Computed values

r²SCAN predicts that Hf2VMn3 (R-3m) has an interband contribution to ε2 at 0.5 eV of 66, an interband contribution to ε2 at 0.75 eV of 49, an interband contribution to ε2 at 1 eV of 36, an interband contribution to ε2 at 1.25 eV of 25, an interband contribution to ε2 at 1.5 eV of 26 and an interband contribution to ε2 at 2 eV of 23.
r²SCAN predicts that CaLaRh2As2 (Imm2) has an interband contribution to ε2 at 0.5 eV of 49, an interband contribution to ε2 at 0.75 eV of 25, an interband contribution to ε2 at 1 eV of 30, an interband contribution to ε2 at 1.25 eV of 21, an interband contribution to ε2 at 1.5 eV of 21 and an interband contribution to ε2 at 2 eV of 17.
r²SCAN gives hexagonal ZrCoAl (P-62m) an interband contribution to ε2 at 0.5 eV of 31, an interband contribution to ε2 at 0.75 eV of 26, an interband contribution to ε2 at 1 eV of 22, an interband contribution to ε2 at 1.25 eV of 28, an interband contribution to ε2 at 1.5 eV of 29 and an interband contribution to ε2 at 2 eV of 32.
r²SCAN predicts that hexagonal La3PdAg2In3 (P-62m) has an interband contribution to ε2 at 3 eV of 9.4 and an interband contribution to ε2 at 5 eV of 5.4.
r²SCAN predicts that monoclinic Ca2RuSn2 (C2/m) has an interband contribution to ε2 at 3 eV of 9.0 and an interband contribution to ε2 at 5 eV of 6.1.
r²SCAN predicts that monoclinic Y3Ag8 (C2/m) has an interband contribution to ε2 at 3 eV of 7.6 and an interband contribution to ε2 at 5 eV of 6.4.
r²SCAN predicts that tetragonal Fe2Rh (I4/mmm) has an interband contribution to ε2 at 0.5 eV of 14, an interband contribution to ε2 at 0.75 eV of 16, an interband contribution to ε2 at 1 eV of 26, an interband contribution to ε2 at 1.25 eV of 27, an interband contribution to ε2 at 1.5 eV of 26 and an interband contribution to ε2 at 2 eV of 24.
r²SCAN predicts that tetragonal MgFe4Rh5 (P4/mmm) has an interband contribution to ε2 at 3 eV of 21 and an interband contribution to ε2 at 5 eV of 6.2.
r²SCAN gives cubic Si (Ia-3) an interband contribution to ε2 at 3 eV of 40 and an interband contribution to ε2 at 5 eV of 13.
r²SCAN predicts that trigonal BiGaAsO6 (P-31c) has an interband contribution to ε2 at 3 eV of 1.7 and an interband contribution to ε2 at 5 eV of 0.77.
r²SCAN predicts that tetragonal AgIn5 (P4/mmm) has an interband contribution to ε2 at 0.5 eV of 108, an interband contribution to ε2 at 0.75 eV of 67, an interband contribution to ε2 at 1 eV of 45, an interband contribution to ε2 at 1.25 eV of 33, an interband contribution to ε2 at 1.5 eV of 29 and an interband contribution to ε2 at 2 eV of 13.
r²SCAN predicts that BaCaSn4 (F-43m) has an interband contribution to ε2 at 3 eV of 11 and an interband contribution to ε2 at 5 eV of 4.8.
r²SCAN+rVV10 predicts that monoclinic BiInS2 (C2/c) has an interband contribution to ε2 at 3 eV of 11 and an interband contribution to ε2 at 5 eV of 7.5.
r²SCAN+rVV10 predicts that YCo (R-3m) has an interband contribution to ε2 at 3 eV of 10 and an interband contribution to ε2 at 5 eV of 4.7.
r²SCAN+rVV10 gives telluronevskite (Bi3TeSe2) an interband contribution to ε2 at 0.5 eV of 15, an interband contribution to ε2 at 0.75 eV of 16, an interband contribution to ε2 at 1 eV of 17, an interband contribution to ε2 at 1.25 eV of 15, an interband contribution to ε2 at 1.5 eV of 15 and an interband contribution to ε2 at 2 eV of 23.
r²SCAN predicts that monoclinic Sr2Zn2Si (C2/m) has an interband contribution to ε2 at 3 eV of 8.3 and an interband contribution to ε2 at 5 eV of 4.7.
r²SCAN+rVV10 predicts that KV3Sb5 (P6/mmm) has an interband contribution to ε2 at 0.5 eV of 21, an interband contribution to ε2 at 0.75 eV of 22, an interband contribution to ε2 at 1 eV of 21, an interband contribution to ε2 at 1.25 eV of 13, an interband contribution to ε2 at 1.5 eV of 12 and an interband contribution to ε2 at 2 eV of 13.
r²SCAN predicts that MgCr4S8 (F-43m) has an interband contribution to ε2 at 0.5 eV of 23, an interband contribution to ε2 at 0.75 eV of 13, an interband contribution to ε2 at 1 eV of 6.4, an interband contribution to ε2 at 1.25 eV of 4.1, an interband contribution to ε2 at 1.5 eV of 4.8 and an interband contribution to ε2 at 2 eV of 3.6.
r²SCAN gives orthorhombic MgPdPtAu (Pmmm) an interband contribution to ε2 at 3 eV of 11 and an interband contribution to ε2 at 5 eV of 5.5.
r²SCAN predicts that Y3WB7 (Cmcm) has an interband contribution to ε2 at 3 eV of 11 and an interband contribution to ε2 at 5 eV of 9.5.
r²SCAN gives LaCo2Al (P63/mmc) an interband contribution to ε2 at 3 eV of 13 and an interband contribution to ε2 at 5 eV of 5.9.
r²SCAN gives La3Ge3Si (Imm2) an interband contribution to ε2 at 0.5 eV of 43, an interband contribution to ε2 at 0.75 eV of 29, an interband contribution to ε2 at 1 eV of 29, an interband contribution to ε2 at 1.25 eV of 27, an interband contribution to ε2 at 1.5 eV of 20 and an interband contribution to ε2 at 2 eV of 14.
r²SCAN gives orthorhombic HfTaMo6 (Amm2) an interband contribution to ε2 at 3 eV of 20 and an interband contribution to ε2 at 5 eV of 16.
r²SCAN predicts that tetragonal Nb2ZnIn (I4/mmm) has an interband contribution to ε2 at 0.5 eV of 45, an interband contribution to ε2 at 0.75 eV of 50, an interband contribution to ε2 at 1 eV of 29, an interband contribution to ε2 at 1.25 eV of 21, an interband contribution to ε2 at 1.5 eV of 19 and an interband contribution to ε2 at 2 eV of 18.
r²SCAN gives cubic V6CrAl (Pm-3) an interband contribution to ε2 at 3 eV of 21 and an interband contribution to ε2 at 5 eV of 9.7.
r²SCAN gives monoclinic Sc2Hf2N3 (C2/m) an interband contribution to ε2 at 0.5 eV of 54, an interband contribution to ε2 at 0.75 eV of 33, an interband contribution to ε2 at 1 eV of 26, an interband contribution to ε2 at 1.25 eV of 20, an interband contribution to ε2 at 1.5 eV of 16 and an interband contribution to ε2 at 2 eV of 18.
r²SCAN predicts that Sr2AgGa5 (Cmcm) has an interband contribution to ε2 at 3 eV of 15 and an interband contribution to ε2 at 5 eV of 4.6.
r²SCAN gives tetragonal TiNi3Zn2 (P4/mmm) an interband contribution to ε2 at 3 eV of 13 and an interband contribution to ε2 at 5 eV of 7.5.
r²SCAN predicts that rhombohedral La4MgAgZn2 (R-3m) has an interband contribution to ε2 at 0.5 eV of 69, an interband contribution to ε2 at 0.75 eV of 31, an interband contribution to ε2 at 1 eV of 28, an interband contribution to ε2 at 1.25 eV of 29, an interband contribution to ε2 at 1.5 eV of 26 and an interband contribution to ε2 at 2 eV of 20.
r²SCAN gives TaFe2Ni (P4/mmm) an interband contribution to ε2 at 0.5 eV of 30, an interband contribution to ε2 at 0.75 eV of 30, an interband contribution to ε2 at 1 eV of 24, an interband contribution to ε2 at 1.25 eV of 24, an interband contribution to ε2 at 1.5 eV of 31 and an interband contribution to ε2 at 2 eV of 28.
r²SCAN gives orthorhombic TiTa2Nb2B6 (Cmmm) an interband contribution to ε2 at 0.5 eV of 61, an interband contribution to ε2 at 0.75 eV of 45, an interband contribution to ε2 at 1 eV of 37, an interband contribution to ε2 at 1.25 eV of 32, an interband contribution to ε2 at 1.5 eV of 26 and an interband contribution to ε2 at 2 eV of 19.
r²SCAN predicts that cubic BaNiGe (P2_13) has an interband contribution to ε2 at 3 eV of 7.4 and an interband contribution to ε2 at 5 eV of 5.7.